First-principles data

At the PBEsol level, Rb2SiH6 (Fm-3m, no. 225) shows a calculated band gap Eg of 1.93 eV.